First-principles data

With HSE06 on r²SCAN+rVV10 geometries, we obtain for a free-standing (100) film of 2 cation layers cut from θ (C2/m) Al2O3 (indexed on a 11.8 × 2.9 × 5.6 Å cell, bare) (remark: not checked against measurements) a surface energy (mean of both faces) of 0.62 J/m², an energy relative to the bulk α (corundum, R-3c) phase of 360.4 meV per cation, an energy of the crystal that it was cut from relative to the bulk α (corundum, R-3c) phase of 44.9 meV per cation and a magnitude of the difference between its faces' vacuum levels of 0.01 eV.